Calculated properties

r2SCAN meta-GGA run on Ti2WAl [P4/mmm], (110) surface, 4.6 Å film finished: average nearest-neighbor distance = 2.637 angstrom, separation of the film's two opposite outermost atomic planes = 2.269 angstrom, minimum distance between any two atoms = 2.585 angstrom
PBEsol+SOC run on In4Al2P3As3 [P3m1], Fe(Al) (site 1 of 2), 1 in 8 (remark: doubtful: the moment doesn't fit the electron count, so bands are partly filled on this k-mesh) finished: total spin moment m_s of the cell = 4.765 μB, maximum atom-resolved spin moment = 3.392 μB, maximum on-site orbital magnetic moment (absolute value) = 0.109 μB
SCAN+rVV10 run on ordered ZnSe0.6Te0.4 [R3m], (11-20) slab, 8.2 Å film finished: ionization potential (IP) = 5.7 eV
r2SCAN meta-GGA run on MgGeN2 [I-42d], (110) slab, 10.0 Å film finished: ionization potential (IP) = 5.5 eV
HSE06 hybrid DFT run on Fe6CoNi3 [P4mm] finished: DOS within ~0.4 eV of E_F = 0.477 states/eV per atom, spin polarization ratio near the Fermi energy = -59.86 %, maximum atom-resolved spin moment = 3.203 μB
r2SCAN meta-GGA run on AgHg2I5 [P1], Vac(Ag)[0], 32-atom cell, from the pure elements (remark: doubtful: it includes the strain energy of another functional's geometry) finished: defect formation energy = 1.1 eV
HSE06 hybrid DFT run on HfPd5Cu2 [I4/mmm] (remark: doubtful: it includes the strain energy of another functional's geometry) finished: ΔE_f = -0.6 eV per atom
r2SCAN meta-GGA run on Pt5Cu [P4/mmm] finished: lattice parameter a = 2.768 angstrom, lattice parameter c = 11.50 angstrom
r2SCAN meta-GGA run on VMo7 [P4/mmm], W(Mo) (site 2 of 4), 1 in 28 finished: substitution energy = 0.0 eV
r2SCAN meta-GGA run on Ga3BN2P2 [P3m1], Vac(B)[0], 32-atom cell finished: DOS within ~0.4 eV of E_F = 0.116 states/eV per atom
DFT (PBEsol) run on Ca3Mg2Al [P4/mmm], (110) slab, 10.8 Å film finished: DOS within ~0.2 eV of E_F = 0.847 states/eV per atom
DFT (PBEsol) run on Cs2KNiF6 [Fm-3m], (110) surface, 6.3 Å film finished: ionization potential (IP) = 4.8 eV
SevenNet-l3i5 (machine-learned potential) run on Mg2LaPt2 [I4/mmm], (100) slab, 8.1 Å film finished: surface energy per unit area = 0.8 J m⁻²
r2SCAN meta-GGA run on TaNi5 [Cmmm], Hf(Ta), 1 in 6 finished: DOS within ~0.4 eV of E_F = 0.904 states/eV per atom
MACE-MPA-0 (machine-learned potential) run on In3N2P [P3m1], Vac(N)[0] (site 2 of 4), 36-atom cell, from the pure elements finished: defect formation energy = 0.6 eV
r2SCAN meta-GGA run on Ru3Ir2Ni [P3m1], (11-20) slab, 8.1 Å film finished: DOS within ~0.2 eV of E_F = 1.369 states/eV per atom
r²SCAN+SOC run on ordered InAs0.875Sb0.125 [R3], N(As) (site 2 of 3), 1 in 14 (remark: doubtful: it includes the strain energy of another functional's geometry) finished: substitution energy = 1.6 eV
HSE06 hybrid DFT run on LaPd2F8 [C2/m], Ni(Pd), 1 in 6 (remark: doubtful: the cells may be in different spin or electronic states, so their differences needn't come from the stated change) finished: substitution energy = -3.1 eV
HSE06 hybrid DFT run on Sc4Pt3Ga [R-3m] finished: calculated bandgap = 0.0 eV
r²SCAN+D3(BJ) run on Ca2AsH [P4/nmm] finished: harmonic average of the effective mass of holes over crystal directions = 0.583 m₀
r²SCAN+D3(BJ)-ATM run on ScAl2CNO [R-3m], Cl(O), 1 in 8 finished: substitution energy = 5.3 eV
HSE06 hybrid DFT run on LaYO3 [R-3] finished: lattice parameter a = 5.966 angstrom, lattice parameter c = 15.54 angstrom, density = 5.737 g/cm^3, average nearest-neighbor distance = 2.276 angstrom, mean interatomic distance between yttrium and its 6 nearest neighbouring atoms = 2.293 angstrom
optPBE-vdW run on YbZn11 [I41/amd], neutral Yb-on-Zn antisite (site 1 of 3), 24-atom cell, Yb-rich (remark: doubtful: it includes the strain energy of another functional's geometry) finished: defect formation energy = -0.1 eV
DFT (PBEsol) run on IrBi3O7 [Cmcm], S substituting for Bi (4-fold site), 1 in 12 (remark: doubtful: the cell's symmetry or starting geometry may have kept it from a lower structure) finished: lattice parameter a = 7.722 angstrom, b-axis length = 10.52 angstrom, lattice parameter c = 7.396 angstrom, average distance from the dopant site to its 4 nearest neighbors = 1.961 angstrom, relative change in volume per atom = -1.736 %